At the r2SCAN level, the (010) surface of delta-yttrium pyrosilicate [Pnma, orthorhombic] (outermost layer Y, subsurface 2 O, from the bulk band edges) shows an ionization potential of 4.51 eV.
According to HSE06, the (010) surface of BaCuSi2P3 [P2_1/m, monoclinic] (outermost layer BaCuP, subsurface SiP, from the bulk band edges) has an ionization potential of 3.91 eV.
According to HSE06, the (010) surface of K2GeAs2 [Ibam, orthorhombic] (outermost layer K, subsurface As, from the bulk band edges) has an ionization potential of 3.24 eV.
According to HSE06, the (11-1) surface of Rb3BP2 [C2/c, monoclinic] (outermost layer Rb, subsurface P, from the bulk band edges) has an ionization potential of 3.20 eV.
At the HSE06 level, the (021) surface of SrNiRuO6 [C2] (ending in O over Ni, from the bulk band edges) shows an ionization potential of 6.56 eV.
At the HSE06 level, the (110) surface of bismuth pentafluoride (BiF5) [I4/m, tetragonal] (outermost layer F, subsurface F and BiF, from the bulk band edges) shows an ionization potential of 12.24 eV.
According to HSE06, the (111) surface of pyrochlore bismuth platinate (outermost layer 3 O, subsurface BiPt3, from the bulk band edges) has an ionization potential of 5.18 eV.
At the r2SCAN level, the (100) surface of Cd2Si(P2O7)2 [C2/c] (ending in Cd over O, from the bulk band edges) shows an ionization potential of 7.49 eV.
According to r2SCAN, the (010) surface of zinc ultraphosphate (ZnP4O11) [P-1, triclinic] (outermost layer O, subsurface O, 2 O, P, PO, P and O, from the bulk band edges) has an ionization potential of 8.99 eV.
At the HSE06 level, the (112) surface of BaPr2ZnO5 [I4/mcm, tetragonal] (outermost layer half a layer of Zn2O2, subsurface O, from the bulk band edges) (remark: 4f levels left out) shows an ionization potential of 5.60 eV.
At the r2SCAN level, the (110) surface of FeSi64 [P-43m] (ending in 16 Si over FeSi16, from the bulk band edges) shows an ionization potential of 5.05 eV.
According to HSE06, the (001) surface of C6H6O4 [P2_1/m, monoclinic] (outermost layer H, subsurface H, C and 2 H, from the bulk band edges) has an ionization potential of 7.68 eV.